Task: estimate the DFT-r2SCAN result for trigonal DyAl₂Ge₂ in P3̄m1.
Answer: shear elastic modulus 40 GPa and Young's modulus 104 GPa

Q: What does DFT-r2SCAN give for tetragonal LaY₅Cu₄ in P4/mmm?
A: The shear elastic modulus is 31 GPa and the Young's modulus is 78 GPa.

Q: What does DFT-r2SCAN give for Heusler Rh₂MnSn in Fm3̄m?
A: The shear elastic modulus is 69 GPa and the Young's modulus is 185 GPa.

Task: estimate the DFT-r2SCAN result for V2NiGa in F-43m.
Answer: shear elastic modulus 63 GPa and Young's modulus 165 GPa